First-principles data

According to PBE, ordered Ta₂.₅Nb₀.₅VC₄ in P2/m (uniaxial ε_[100] = +1.5%, ε_⊥ = 0) has a near-Fermi-level density of states (DOS, window half-width ≈ 0.4 eV) of 0.402 states/eV per atom, an E(ε) − E(0) of 4.287 meV/atom and a longitudinal stress in uniaxial tension (+) or compression (−) of 8.534 GPa. According to revPBE, W₅MoN₆ in P-6m2 (+0.5% isotropic strain within the (0001) plane) has a near-Fermi-level density of states (DOS, window half-width ≈ 0.4 eV) of 0.545 states/eV per atom. According to r²SCAN, NbTiO₄ in Pmn2₁ (in the unit cell of NbWO₄) has a near-Fermi-level density of states (DOS, window half-width ≈ 0.4 eV) of 0.219 states/eV per atom. According to PBEsol, In₄B₂P₃Sb₂As in Cm has a near-Fermi-level density of states (DOS, window half-width ≈ 0.4 eV) of 0.294 states/eV per atom. According to rSCAN, FeCr2O4 in Fd-3m (remark: doubtful) has a near-Fermi-level density of states (DOS, window half-width ≈ 0.4 eV) of 0.384 states/eV per atom and a spin polarization near the Fermi level of 98.95 %. According to PBE, Al₂WHfN₄ in P3m1 (in the unit cell of Cr₂WHfN₄) has a near-Fermi-level density of states (DOS, window half-width ≈ 0.4 eV) of 0.218 states/eV per atom. According to TPSS, BaNi₂PAs in P4mm (AFM, alternating (001) planes) has a near-Fermi-level density of states (DOS, window half-width ≈ 0.4 eV) of 0.595 states/eV per atom and a maximum local spin moment of 0.354 Bohr magnetons. According to WC, PtPd in Fd-3m (remark: doubtful) has a near-Fermi-level density of states (DOS, window half-width ≈ 0.4 eV) of 1.595 states/eV per atom. At the PW91 level, ordered Hf₁.₅Zr₁.₅Al₃C₅ in P3m1 shows a near-Fermi-level density of states (DOS, window half-width ≈ 0.4 eV) of 0.091 states/eV per atom. At the PBE level, In3Ga3N4As2 in P3m1 (-1% biaxial strain in the (10-10) plane) shows a near-Fermi-level density of states (DOS, window half-width ≈ 0.4 eV) of 0.075 states/eV per atom, an E(ε) − E(0) of 2.049 meV/atom and an average in-plane normal stress (+ tensile, − compressive) of -1.819 GPa. According to r²SCAN, ordered Hf₀.₂₅Ti₀.₇₅Si in Pm (+1.5% [100]/[010] shear strain) has a near-Fermi-level density of states (DOS, window half-width ≈ 0.4 eV) of 0.350 states/eV per atom, an E(ε) − E(0) of 1.641 meV/atom and a τ of 2.287 GPa. At the RPBE level, NbMoSi4 in Cmme shows a near-Fermi-level density of states (DOS, window half-width ≈ 0.4 eV) of 0.270 states/eV per atom. According to PBE, WMo₂N₃ in C2/m (+2.25% [001]/[010] shear strain) has a near-Fermi-level density of states (DOS, window half-width ≈ 0.4 eV) of 0.470 states/eV per atom, an E(ε) − E(0) of 3.682 meV/atom and a τ of 5.167 GPa. According to SCAN, L12 NiPt3 in Pm-3m (-3.6% biaxial strain in the (110) plane) has a near-Fermi-level density of states (DOS, window half-width ≈ 0.4 eV) of 0.791 states/eV per atom, a maximum local spin moment of 1.189 Bohr magnetons and an average in-plane normal stress (+ tensile, − compressive) of -11.34 GPa. At the r2SCAN+rVV10 level, ordered Si₃.₅Ge₀.₅C₃ in R3m (pressure: 3 GPa) shows a near-Fermi-level density of states (DOS, window half-width ≈ 0.4 eV) of 0.111 states/eV per atom. At the LDA level, ordered Ta₀.₅Nb₀.₅C in P-6 shows a near-Fermi-level density of states (DOS, window half-width ≈ 0.4 eV) of 0.569 states/eV per atom. At the PBE level, TaNbS₅ in Imma (pressure: 1 GPa) (remark: doubtful: the average over energy may be far from the value at the Fermi level itself, and can even change the other way) shows a near-Fermi-level density of states (DOS, window half-width ≈ 0.4 eV) of 0.419 states/eV per atom. At the PBEsol level, PbSi₆C₅Ge₂ in R3m shows a near-Fermi-level density of states (DOS, window half-width ≈ 0.4 eV) of 0.147 states/eV per atom. According to PBE, ordered Hf₀.₅Ti₀.₅RuO₄ in P2/m has a near-Fermi-level density of states (DOS, window half-width ≈ 0.4 eV) of 0.665 states/eV per atom. According to r2SCAN+rVV10, HfMo₂N₃ in P6₃/mmc (+3% biaxial strain in (11-20), no Poisson relaxation) has a near-Fermi-level density of states (DOS, window half-width ≈ 0.4 eV) of 0.357 states/eV per atom. At the PBE level, ordered Hf₀.₂Ti₀.₈Se₂ in P-3m1 (-1.6% isotropic strain within the (0001) plane) (remark: doubtful: the average over energy may be far from the value at the Fermi level itself, and can even change the other way) shows a near-Fermi-level density of states (DOS, window half-width ≈ 0.4 eV) of 0.299 states/eV per atom. At the PBE level, PdAu in Fd-3m shows a near-Fermi-level density of states (DOS, window half-width ≈ 0.4 eV) of 0.652 states/eV per atom. According to SCAN, GaIn₂B₃Sb₆ in P3m1 has a near-Fermi-level density of states (DOS, window half-width ≈ 0.4 eV) of 0.219 states/eV per atom. According to PBEsol, LiCuZr₄Sb₆ in I-42m (-3% strain applied along the [110] axis) has a near-Fermi-level density of states (DOS, window half-width ≈ 0.4 eV) of 0.563 states/eV per atom and a longitudinal stress in uniaxial tension (+) or compression (−) of -2.514 GPa.